First-principles data

compound & symmetry & theory & Drude plasma frequency [eV] & rms electron group velocity at EF [×10⁵ m/s] & bulk resistivity × electron mean free path [×10⁻¹⁶ Ω m²] & lowest free-carrier plasma energy [eV] & max. plasma freq. [eV] & ρλ product along the best axis [×10⁻¹⁶ Ω m²] \\
\hline
Ca-Pd compound Ca3Pd & Cmcm & r2SCAN & 2.80 & 4.14 & 27.7 & 2.25 & 3.29 & 21.2 \\